{"compound": "rutile SnO2(110) terminated by 4.7 terminal and 4.7 bridging OH groups per nm²", "system": "reaction O-H* + Hf(NMe2)4 → O-Hf(NMe2)3* + HNMe2 (Hf(NMe2)4 = tetrakis(dimethylamido)hafnium) at a full inhibitor layer of (dimethylamino)trimethylsilane (bound by SiMe3(NMe2) + H* → SiC3H9* + C2H7N; 2.3 per nm²), 1.29 nm² cell, gas at 10 Pa", "method": "transition-state theory on HSE06-D3(BJ)//r2SCAN+rVV10", "remark": "not checked against measurements; a product has no bond to the surface, and might desorb; a surface atom is drawn up, over an unknown barrier; from a constrained structure, not a true saddle; its electronic state is in doubt; may be too low, as electrons probably enter the slab's coarsely sampled conduction band; sensitive to the slab's thickness; with estimated vibrations", "log10(net TOF / s⁻¹) at 250 °C, without competing reactions": -23.9, "log10(net TOF / s⁻¹) at 350 °C, without competing reactions": -20.9}
{"compound": "bare Rh(111)", "system": "reaction MoO2Cl2 → MoO2Cl* + Cl*, 0.99 nm² cell, gas at 10 Pa", "method": "transition-state theory on r2SCAN+rVV10", "remark": "this method missed its lab check on sticking probabilities; an upper limit; no saddle was found; r2SCAN+rVV10's magnetism here may be an artefact", "log10(net TOF / s⁻¹) at 150 °C, without competing reactions": 4.3, "log10(net TOF / s⁻¹) at 250 °C, without competing reactions": 4.2, "log10(net TOF / s⁻¹) at 350 °C, without competing reactions": 4.2, "log10(net TOF / s⁻¹) at 450 °C, without competing reactions": 4.1}